MACE-MPA-0 (machine-learned potential) predicts that titanium niobium carbide (Ti3NbC2) in R-3m, rhombohedral has a G_Hill of 49.70 GPa, an E_VRH of 135.0 GPa, an elastic constant C11 of 321.8 GPa, an elastic constant C12 of 114.8 GPa, an elastic constant C13 of 87.10 GPa and an elastic constant C33 of 229.0 GPa.
PET-OMAD-S (machine-learned potential) gives LiHfPtIn in F-43m a G_Hill of 60.73 GPa, an E_VRH of 158.3 GPa, an elastic constant C11 of 178.1 GPa, an elastic constant C12 of 112.4 GPa, an elastic constant C44 of 91.57 GPa and a Voigt-Reuss-Hill Poisson ratio ν_VRH of 0.303.
HSE06+D3(BJ) gives zirconium tungsten sulfide (ZrWS4) in Cm, monoclinic a G_Hill of 32.97 GPa, an E_VRH of 83.80 GPa and a Voigt-Reuss-Hill Poisson ratio ν_VRH of 0.271.
PET-OMat-S (machine-learned potential) gives Hf8Co2MgAg in I4/mmm a G_Hill of 49.15 GPa, an E_VRH of 127.8 GPa, a highest Γ-point phonon frequency of the simulation cell of 265.4 cm-1, a ΔH_mix relative to Hf4CoAg (P4/mmm) and Hf4CoMg (P4/mmm) of 0.683 meV per atom, a Voigt-Reuss-Hill Poisson ratio ν_VRH of 0.300 and a longitudinal acoustic velocity (polycrystalline average) of 3.809 km s⁻¹.